{"compound": "diamond-cubic Ge", "space_group": "Fd-3m", "system": "(001) surface, 8.5 Å film, hydrogen-capped", "method": "PBE+D3(BJ)", "remark": "doubtful: it includes the strain energy of another functional's geometry", "excess energy per unit surface area vs. the bulk and free H2 molecules [J m⁻²]": 0.728}
{"compound": "4H-SiC", "space_group": "P63mc", "system": "(10-10) surface, 10.7 Å film, hydrogen-capped", "method": "rev-vdW-DF2", "remark": "doubtful: it includes the strain energy of another functional's geometry", "excess energy per unit surface area vs. the bulk and free H2 molecules [J m⁻²]": 0.231}
{"compound": "Si", "system": "(001) facet, slab thickness 4.1 Å, H-passivated", "method": "AM05", "excess energy per unit surface area vs. the bulk and free H2 molecules [J m⁻²]": 0.459}
{"compound": "SiGe", "space_group": "Imm2", "system": "(100) surface, 7.9 Å film, hydrogen-capped", "method": "PET-OMat-S (machine-learned potential)", "excess energy per unit surface area vs. the bulk and free H2 molecules [J m⁻²]": 0.167}
{"compound": "ordered Sn0.5Ge0.5", "space_group": "P63mc, no. 186", "system": "(10-10) facet, slab thickness 3.7 Å, H-passivated", "method": "DFT-LDA", "excess energy per unit surface area vs. the bulk and free H2 molecules [J m⁻²]": 0.300}